[HSE06] Be5S4Te in I-4m2: cell volume per atom = 15.7 A^3/atom
[HSE03] Sn2Ge3Se6 in C2: theoretical E_gap = 0.00 eV
[LDA] Ag2SrTe2 in P-3m1 (remark: doubtful): ε_s = 14.4
[r²SCAN] YCu5Te in P4/mmm, on the lattice of YPd5Te: D(E) averaged from about 0.2 eV below to about 0.2 eV above E_F = 0.441 states/eV per atom
[HSE06] KNaNb2O6 in R3m: theoretical E_gap = 3.71 eV
[HSE06] Al2As4Ca3 in C2/c, biaxial ε_∥ = +1.2%, (010) plane: theoretical min. direct gap = 1.780 eV, strain energy = 2.310 meV/atom, direction-averaged in-plane stress σ_ip (positive for tension) = 1.226 GPa
[r²SCAN] GaRuSr2 in R3m, external pressure of 3 GPa: D(E) averaged from about 0.2 eV below to about 0.2 eV above E_F = 0.818 states/eV per atom, mean Fermi velocity ⟨v_F⟩ = 3.515 10⁵ m/s
[PET-OMat-S+D3(BJ) (machine-learned potential)] HfTiSi2O8 in I-4m2: lattice thermal conductivity at room temperature, averaged over x, y and z = 9.121 W/m-K, κ_lat ⊥ c at room temperature = 8.993 W/m-K, c-axis lattice thermal conductivity at room temperature = 9.377 W/m-K, directionally averaged lattice thermal conductivity at room temperature without isotope scattering = 9.172 W/m-K
[PET-OMat-S (machine-learned potential)] As2Cd in I4122, uniaxially strained by -2.25% along [110]: lowest Γ-point phonon frequency excluding acoustic modes (imaginary reported as negative) = 46.18 cm⁻¹
[MS-PBEl] SrSiN2 in Cmce: hole conductivity effective mass (directional harmonic mean) = 0.861 m_0
[SevenNet-l3i5+D3(BJ) (machine-learned potential)] AcCsSeTe in R3m: elastic constant C44 = 12.89 GPa, polycrystalline transverse sound velocity = 1.420 km s⁻¹, Debye temperature (elastic) = 137.2 K
[HSE06] SrMgGa4 in P6/mmm: D(E) averaged from about 0.2 eV below to about 0.2 eV above E_F = 0.356 states/eV per atom
[HSE06] Be3Te4Zn in P-43m: theoretical E_gap = 2.74 eV
[WC] CuNi2Sn in I4/mmm, biaxial ε_∥ = +1%, (001) plane: D(E) averaged from about 0.2 eV below to about 0.2 eV above E_F = 0.597 states/eV per atom, mean Fermi velocity ⟨v_F⟩ = 5.070 10⁵ m/s
[PBEsol] CaLaZnCu in P3m1: lowest Γ-point phonon frequency excluding acoustic modes (imaginary reported as negative) = 52.70 cm⁻¹, phonon-limited basal-plane resistivity at room temperature = 89.68 μΩ cm, phonon-limited resistivity along the c axis at room temperature = 58.66 μΩ cm, e-ph coupling constant = 0.342, electron MFP at room temperature = 4.316 nm
[PBEsol] Ge2SiW3Zr3 in P-62m: formation energy from the elements = -0.52 eV per atom
[r²SCAN] LiNbO3-type ZnGeO3 in R3c: cell volume per atom = 9.5 A^3/atom
[PBEsol] pyrite-type RuS2 in Pa-3: ν_H = 0.226, polycrystalline longitudinal elastic wave velocity v_l = 7.694 km s⁻¹, polycrystalline transverse sound velocity = 4.580 km s⁻¹, Debye temperature (elastic) = 619.4 K
[r2SCAN+rVV10] Al3In3Mn2Ru4 in I4/mmm: theoretical E_gap = 0.00 eV
[r²SCAN] CaGa2Se2Te2 in Cccm: density = 4.869 g/cm^3, nearest-neighbor distance averaged over all atoms = 2.603 Å, length of lattice vector a = 6.557 Å, lattice parameter b = 10.91 Å, c-axis length = 11.30 Å, average distance from the Ca site to its 8 nearest neighbors = 3.294 Å
[TPSS] BaPdRhGe2 in I-4m2: cell volume per atom = 21.2 A^3/atom
[BEEF-vdW] BeInAlSe4 in I-4 (remark: without LO-TO splitting): ω_max(Γ) = 457 cm⁻¹
[r2SCAN-L] Cr2F2OSe2Sr2 in I4/mmm, external pressure of 12 GPa: D(E) averaged from about 0.2 eV below to about 0.2 eV above E_F = 0.283 states/eV per atom, spin polarization near the Fermi level = 70.19 %, largest on-site spin moment = 3.515 μB
[optPBE-vdW] AlAsGa2P2 in P-3m1, external pressure of 4.5 GPa: D(E) averaged from about 0.2 eV below to about 0.2 eV above E_F = 0.428 states/eV per atom
[LDA] Te2Ti in P63mc: D(E) averaged from about 0.2 eV below to about 0.2 eV above E_F = 0.498 states/eV per atom
[SevenNet-l3i5 (machine-learned potential)] CrIr5 in P-62m: lowest Γ-point phonon frequency excluding acoustic modes (imaginary reported as negative) = 97.11 cm⁻¹
[r²SCAN] CMo2 in P-3m1: cell volume per atom = 12.5 A^3/atom
[PBEsol] BaZnSiGe2 in I4mm: theoretical E_gap = 0.00 eV
[HSE06] BaTlO6I in P312 (remark: doubtful): hole conductivity effective mass (directional harmonic mean) = 6.261 m_0
[PBEsol] GaAlN2 in Pmn21, -1.5% biaxial strain in the (001) plane: cell volume per atom = 10.7 A^3/atom
[BEEF-vdW] KLaO6Ti2 in Imm2: average electron effective mass = 1.02 m_0
[r²SCAN] Al4PtSi in R-3m: out-of-plane (c-axis) ρλ product = 25.49 10⁻¹⁶ Ω m²